{"formula": "surface-fluorinated (-111)-oriented monoclinic HfO2 (fluorine areal density 18.3 nm⁻²)", "case": "C atom (bonded to N and 2 C; one of 2 alike) of intact adsorbed benzotriazole, 0.76 nm⁻² coverage", "xc": "PBEsol ΔSCF on r²SCAN+rVV10 geometries", "remark": "its lab check passed, but had no case like this; the surface is metastable, as it has a lower form; a bond of the surface opens", "core-level C 1s binding energy (from the vacuum level of the adsorbate-free surface, calibrated to one measured line) [eV]": 292.75}
{"formula": "α-cristobalite SiO2(101) with 4.9 Q³ silanols/nm²", "case": "C atom (bonded to 3 H and C; one of 6 alike) of intact adsorbed Ga(iPr)3, 0.61 nm⁻² coverage", "xc": "HSE06 ΔSCF on r²SCAN+rVV10 geometries", "remark": "its lab check passed, but had no case like this", "core-level C 1s binding energy (from the vacuum level of the adsorbate-free surface, calibrated to one measured line) [eV]": 289.39}
{"formula": "clean 4H-SiC(11-20) surface", "case": "C atom (in C2H5; bonded to 2 H and C, and to Si of the surface) of reacted ZnEt2 (split into C2H5Zn (on C and Si) and C2H5 (on Si)), 0.93 nm⁻² coverage", "xc": "r²SCAN ΔSCF on r²SCAN+rVV10 geometries", "remark": "its lab check passed, but had no case like this; other products may be lower", "core-level C 1s binding energy (from the vacuum level of the adsorbate-free surface, calibrated to one measured line) [eV]": 289.01, "core-level C 1s binding-energy shift (relative to the substrate's own line) [eV]": 1.20, "initial-state part of the C 1s shift (relative to the substrate's own line) [eV]": 0.10, "final-state (screening) part of the C 1s shift (relative to the substrate's own line) [eV]": 1.10}
{"formula": "bare Al(111)", "case": "C atom (bonded to 3 H and N; one of 4 alike) of intact adsorbed Hf(NEtMe)4, coverage 0.69 per nm²", "xc": "PBEsol ΔSCF on r²SCAN+rVV10 geometries", "remark": "its lab check passed, but had no case like this", "core-level C 1s binding energy (from the Fermi level, calibrated to one measured line) [eV]": 285.73}
{"formula": "clean (100)-oriented TiN surface", "case": "C atom (in C12H29N3Ta; bonded to N and 3 C) of the adsorbed product of the step Ta(NtBu)(NEt2)3 → Ta(NtBu)(NEt2)2* + NEt2*, 0.86 nm⁻² coverage", "xc": "PBEsol ΔSCF on r²SCAN+rVV10 geometries", "remark": "its lab check passed, but had no case like this; the product may have lower forms; the hole is probably overscreened in this small cell", "core-level C 1s binding energy (from the Fermi level, calibrated to one measured line) [eV]": 287.07}
{"formula": "clean (111)-oriented Cu2O surface", "case": "C atom (in C4H10AlO; bonded to 3 H and C, and to Cu of the surface) of reacted AlMe2(OiPr) (split into C4H10AlO (on Cu and O) and CH3 (on O)), 0.81 nm⁻² coverage", "xc": "PBEsol ΔSCF on r²SCAN+rVV10 geometries", "remark": "its lab check passed, but had no case like this; another termination may be more stable; the surface is metastable, as it has a lower form; includes a rearrangement of the slab; other products may be lower", "core-level C 1s binding energy (from the vacuum level of the adsorbate-free surface, calibrated to one measured line) [eV]": 290.28}
{"formula": "H_fcc/Ru(0001) at θ_H = 1", "case": "C atom (in C8H21HfO4; bonded to 3 H and C; C-C 1.52 Å; one of 3 alike) of reacted Hf(OEt)4 (turned into C8H21HfO4 (with H from the slab, on Ru)), 0.63 nm⁻² coverage", "xc": "r²SCAN ΔSCF on r²SCAN+rVV10 geometries", "remark": "its lab check passed, but had no case like this; other products may be lower", "core-level C 1s binding energy (from the Fermi level, calibrated to one measured line) [eV]": 284.54}
{"formula": "Si0.5Ge0.5(100) with Si–OH and Ge–H on every dimer, alternating sides along the dimer row", "case": "C atom (in C2H4; bonded to 2 H and C, and to Si of the surface) of reacted C2H4 (inserted into a surface Ge-Si bond), 0.82 nm⁻² coverage", "xc": "r²SCAN ΔSCF on r²SCAN+rVV10 geometries", "remark": "one random arrangement of the alloy; other products may be lower", "core-level C 1s binding energy (from the vacuum level of the adsorbate-free surface, calibrated to one measured line) [eV]": 288.43}